DFT results

Within r2SCAN meta-GGA, wurtzite-structure Al₀.₇₅Sc₀.₂₅N with 6.25% cation-site occupancy by zirconium and 2.08% charge-compensating metal-site vacancies ((0001) film, εxx = εyy = -2%, single SQS cell (Al₃₂Sc₁₂Zr₃N₄₈)) (remark: the same calculation in r2SCAN+rVV10 missed its lab check) is found to have a kt2 (electromechanical coupling) of 13.2 %.

wurtzite AlN with Y on 33.3% of the cation sites ((0001) film at -1% biaxial strain, one quasi-random Al32Y16N48 cell) was studied in r²SCAN+rVV10 (remark: this method missed its lab check), where its kt2 (electromechanical coupling) equals 11.5 %.

Within DFT-LDA, wurtzite AlN co-doped with Ca (8.33% of cation sites) and Hf (8.33% of cation sites) ((0001) film, εxx = εyy = -2%, single SQS cell (Al₄₀Ca₄Hf₄N₄₈)) (remark: the same calculation in r2SCAN+rVV10 missed its lab check) is found to have a kt2 (electromechanical coupling) of 5.9 %.

wurtzite-type GaN with yttrium substituted on 8.33% of the cation sites ((0001) film, εxx = εyy = 0%, single SQS cell (Ga₄₄Y₄N₄₈)) was studied in DFT-LDA (remark: not checked against measurements), where its kt2 (electromechanical coupling) equals 3.8 %.